tetragonal Sr4P2O(001) contacted by tetragonal Ti5Si4(001) / r2SCAN+rVV10 with HSE06 band edges (remark: this method failed a lab check: a barrier's change between two metals on one substrate) / electron injection barrier 0.27 eV / hole injection barrier 1.64 eV
4H-SiC(0001)–Ti3Pt5 interface / r2SCAN with HSE06 band edges (remark: this method failed its lab check) / electron injection barrier 1.47 eV / hole injection barrier 1.67 eV
VCoSi on c-BN(001) / r2SCAN with HSE06 band edges (remark: this method failed its lab check) / electron injection barrier 3.07 eV / hole injection barrier 2.71 eV
Nb3Ga2 on Ge(110) / r2SCAN with HSE06 band edges (remark: this method failed its lab check) / electron injection barrier 0.40 eV / hole injection barrier 0.26 eV
1L-α-In2Se3 (tetrahedral In down) supported on Au(111) / r2SCAN+rVV10 with HSE06 band edges (remark: this method failed a lab check: a barrier's change between two contacts, against spectra) / electron injection barrier 0.51 eV / hole injection barrier 1.028 eV
RuAl(110) coating on MgAl2O4(001) / r2SCAN+rVV10 with HSE06 band edges / electron injection barrier 3.11 eV
rhombohedral BaSiF6(10-10) contacted by orthorhombic BaPd(010) / r2SCAN+rVV10 with HSE06 band edges (remark: this method failed a lab check: a barrier's change between two metals on one substrate) / electron injection barrier 1.84 eV / hole injection barrier 8.48 eV
tetragonal SnO2(110) contacted by tetragonal TiAlN2(001) [rock salt (100)] / r2SCAN+rVV10 with HSE06 band edges (remark: this method failed a lab check: a barrier's change between two metals on one substrate) / electron injection barrier -0.72 eV / hole injection barrier 3.58 eV
Si(111)–MgAg interface / r2SCAN with HSE06 band edges (remark: this method failed its lab check) / electron injection barrier 0.54 eV / hole injection barrier 0.58 eV
tetragonal AlInAs2(100) [zincblende (110)] contacted by cubic LaB6(111) / r2SCAN+rVV10 with HSE06 band edges (remark: this method failed a lab check: a barrier's change between two metals on one substrate) / electron injection barrier 0.66 eV / hole injection barrier 0.74 eV
YSi on Si(110), with segregated P / r2SCAN with HSE06 band edges (remark: this method failed its lab check) / electron injection barrier 0.46 eV / hole injection barrier 0.66 eV
InGaP2(110)–TiCu2Al interface / r2SCAN with HSE06 band edges (remark: this method failed its lab check) / electron injection barrier 0.73 eV / hole injection barrier 1.01 eV
NiAl(110) coating on polar orthorhombic hafnia-type ZrO2(210) / r2SCAN+rVV10 with HSE06 band edges / electron injection barrier 1.82 eV
Be(0001) on AlN(11−20) (wurtzite structure) / r2SCAN+rVV10 with HSE06 band edges / electron injection barrier 2.83 eV
monolayer PtS2 on PdTe2 / r2SCAN+rVV10 with HSE06 band edges (remark: this method failed a lab check: a barrier's change between two contacts, against spectra) / electron injection barrier 0.727 eV / hole injection barrier 1.923 eV
tetragonal HfO2(001) contacted by cubic Au(111) / r2SCAN+rVV10 with HSE06 band edges (remark: this method failed a lab check: a barrier's change between two metals on one substrate) / electron injection barrier 2.24 eV / hole injection barrier 4.06 eV; vs measured: Au on HfO2: Schottky barrier for electrons = 3.7 eV (film, internal photoemission)